Computed values

- CuNi2Zn (110) surface in Fm-3m, t_film = 4.0 Å: DFT (PBEsol) (remark: doubtful: it includes the strain energy of another functional's geometry) surface energy per unit area 1.93 J m-2
- AsNb2P (010) surface in Imm2, t_film = 6.9 Å: DFT-LDA (remark: doubtful: it includes the strain energy of another functional's geometry) surface energy per unit area 2.86 J m-2
- HfS4Zr (010) surface in P21/m, t_film = 5.6 Å: PET-OMAD-S (machine-learned potential) surface energy per unit area 1.11 J m-2
- B2FeNi (010) surface in Pmc21, t_film = 11.8 Å: PET-OMat-S (machine-learned potential) surface energy per unit area 2.32 J m-2
- CdHgSTe (11-20) surface in P3m1, t_film = 4.5 Å: r2SCAN+D4 (remark: doubtful: it includes the strain energy of another functional's geometry) surface energy per unit area 0.21 J m-2
- TeZn (110) surface in F-43m, t_film = 8.7 Å: PET-OMat-S (machine-learned potential) surface energy per unit area 0.23 J m-2; vs experiment: surface energy 0.56 J/m² ((110) face, fracture energy, fracture experiments)
- AlCu3In2O6 (100) surface in C2/m, t_film = 7.0 Å: SCAN (remark: doubtful: it includes the strain energy of another functional's geometry) surface energy per unit area 2.01 J m-2
- CuPt-ordered InAlP2 in R3m, (11-20) surface, 8.0 Å film: DFT (PBEsol) surface energy per unit area 0.78 J m-2
- Ba3Ge2 in P43212, (100) surface, 6.2 Å film: DFT (PBE) (remark: doubtful: it includes the strain energy of another functional's geometry) surface energy per unit area 0.39 J m-2
- HfO2 in P42/nmc, (100) surface, 5.4 Å film: PW91 (remark: doubtful: it includes the strain energy of another functional's geometry) surface energy per unit area 1.90 J m-2
- HgZnS2 in P3m1, (11-20) surface, 3.9 Å film: DFT (PBE) (remark: doubtful: it includes the strain energy of another functional's geometry) surface energy per unit area 0.14 J m-2
- NSr2 (11-20) surface in R-3m, t_film = 5.7 Å: DFT (PBEsol) surface energy per unit area 0.69 J m-2
- Co (001) surface in Fm-3m, t_film = 5.2 Å: revPBE (remark: doubtful: it includes the strain energy of another functional's geometry) surface energy per unit area 2.67 J m-2; vs experiment: Co (Fm-3m): mean surface energy 2.282 J/m² (high temperature, near melting point)
- L10 NiZn in P4/mmm, (110) surface, 3.8 Å film: DFT (PBE) surface energy per unit area 1.51 J m-2
- zinc-blende AlAs (110) surface in F-43m, t_film = 14.1 Å: MACE-MPA-0 (machine-learned potential) surface energy per unit area 0.65 J m-2
- NiPtSi2 (010) surface in Pmn21, t_film = 10.8 Å: WC surface energy per unit area 2.11 J m-2
- C6Nb3Ta2W (100) surface in C2/m, t_film = 14.1 Å: PET-OMAD-S (machine-learned potential) surface energy per unit area 3.13 J m-2
- Ag2GeS3 (010) surface in Cmc21, t_film = 6.9 Å: DFT (PBEsol) surface energy per unit area 0.24 J m-2
- epsilon-FeSi (001) surface in P213, t_film = 6.6 Å: DFT (PBE) (remark: doubtful: it includes the strain energy of another functional's geometry) surface energy per unit area 2.41 J m-2
- FeB-type LaSi in Pnma, (010) surface, 4.0 Å film: PET-MAD-S 1.6 (machine-learned potential) surface energy per unit area 0.99 J m-2
- O4TiZr (100) surface in I-4m2, t_film = 5.8 Å: rigid-ion Morse (force field) surface energy per unit area 1.74 J m-2
- α-FeNaO2 (11-20) surface, t_film = 6.1 Å: DFT (r2SCAN) (remark: not the ground state; doubtful: it includes the strain energy of another functional's geometry) surface energy per unit area 1.12 J m-2
- GeSi5Ta3 (001) surface in C2, t_film = 19.8 Å: DFT (PBEsol) surface energy per unit area 2.62 J m-2
- Ge4NbTi (110) surface in F222, t_film = 8.7 Å: DFT (PBE) surface energy per unit area 1.69 J m-2
- IrO2 in P42/mnm, (100) surface, 9.0 Å film: DFT (PBEsol) surface energy per unit area 2.27 J m-2
- Al2AsP (11-20) surface in P3m1, t_film = 11.9 Å: MACE-MPA-0 (machine-learned potential) surface energy per unit area 0.64 J m-2
- NbO4Y (001) surface in P2/c, t_film = 7.9 Å: DFT (r2SCAN) surface energy per unit area 1.04 J m-2
- GaSb in I-4m2, (100) surface, 5.4 Å film: PET-OMAD-S (machine-learned potential) surface energy per unit area 0.27 J m-2
- KMgBi in P4/nmm, (100) surface, 12.2 Å film: LAK (remark: doubtful: it includes the strain energy of another functional's geometry) surface energy per unit area 0.40 J m-2
- CN2Ti3 (10-10) surface in P-3m1, t_film = 5.2 Å: MACE-MPA-0 (machine-learned potential) surface energy per unit area 3.20 J m-2
- tetragonal Si2W (001) surface in I4/mmm, t_film = 7.8 Å: AM05 (remark: doubtful: it includes the strain energy of another functional's geometry) surface energy per unit area 2.90 J m-2
- rock-salt InN (001) surface, t_film = 4.7 Å: LDA (VWN) (remark: doubtful: it includes the strain energy of another functional's geometry) surface energy per unit area 1.11 J m-2